Computed values

Crystal  Space group  Case  Functional  Result  experimental value
Zr3Cu4Si2  #189  -  DFT (PBEsol)  D(E) averaged from about 0.2 eV below to about 0.2 eV above EF 0.377 states/eV per atom  -
CsAgF3 perovskite  #140  +3% equibiaxial strain in (001)  DFT (PBE)  D(E) averaged from about 0.2 eV below to about 0.2 eV above EF 0.203 states/eV per atom; strain-induced change in total energy 1.728 meV/atom; mean biaxial stress (tension positive) 0.754 GPa  -
FePtPdNi  #160  -  LAK  D(E) averaged from about 0.2 eV below to about 0.2 eV above EF 0.831 states/eV per atom; ⟨vF⟩ 3.875 10⁵ m/s; spin polarization around the Fermi energy -64.65 %; largest single-site spin moment (m_max) 3.184 Bohr magnetons  -
alpha-stannous oxide  #129  -  WC  D(E) averaged from about 0.2 eV below to about 0.2 eV above EF 0.041 states/eV per atom  -
Cu3Al  #194  -  WC  D(E) averaged from about 0.2 eV below to about 0.2 eV above EF 0.303 states/eV per atom  -
BaSrRu2O6  Imm2  +2.4% biaxial strain in the (001) plane  DFT (PBE)  D(E) averaged from about 0.2 eV below to about 0.2 eV above EF 0.393 states/eV per atom; spin polarization around the Fermi energy -44.61 %; largest single-site spin moment (m_max) 1.342 Bohr magnetons; strain-induced change in total energy 11.58 meV/atom; mean biaxial stress (tension positive) 6.041 GPa  -
Fe2InO4  #166  +1.5% equibiaxial strain in (0001)  DFT (PBEsol)  D(E) averaged from about 0.2 eV below to about 0.2 eV above EF 0.535 states/eV per atom; spin polarization around the Fermi energy -89.25 %; largest single-site spin moment (m_max) 3.813 Bohr magnetons; strain-induced change in total energy 4.586 meV/atom; mean biaxial stress (tension positive) 4.209 GPa  -
HfTa2MoC4  R3m  +3% uniaxial strain along [1-100]  DFT (PBEsol)  D(E) averaged from about 0.2 eV below to about 0.2 eV above EF 0.329 states/eV per atom; strain-induced change in total energy 14.43 meV/atom; uniaxial tensile stress (negative in compression) 13.90 GPa  -
Si2CGe  #160  +1% strain along [0001], no Poisson relaxation  DFT (PBE)  D(E) averaged from about 0.2 eV below to about 0.2 eV above EF 0.227 states/eV per atom  -
D03 triiron silicide  -  at a pressure of 20 GPa  WC  D(E) averaged from about 0.2 eV below to about 0.2 eV above EF 0.910 states/eV per atom; ⟨vF⟩ 1.701 10⁵ m/s; spin polarization around the Fermi energy 43.21 %; largest single-site spin moment (m_max) 2.377 Bohr magnetons  Fe3Si (Cu2MnAl type, Fm-3m) at ambient pressure: ordered moment = 2.15 μB (for Fe, Fe II site)
TiMoN2  P-3m1  -  DFT (PBE)  D(E) averaged from about 0.2 eV below to about 0.2 eV above EF 0.296 states/eV per atom; ⟨vF⟩ 3.600 10⁵ m/s  -
Ni4AuCuSn2  #166  -  DFT (PBE)  D(E) averaged from about 0.2 eV below to about 0.2 eV above EF 0.508 states/eV per atom  -